Calculated properties

| crystal | space group | case | method | computed band gap Eg [eV] |
|---|---|---|---|---|
| AgC12 | - | sheet | PBE | 0.00 |
| hafnium tin oxide HfSn3O8 | #21 | cell parameters taken from HfTi3O8 | r2SCAN | 4.35 |